First-principles data

orthorhombic FeLuO3 [Pnma, #62], after r2SCAN+U structural relaxation; HSE06 hybrid DFT; theoretical band gap: 3.68 eV [measured: optical gap 2.06 eV (orthorhombic perovskite, powder, UV-visible absorbance)]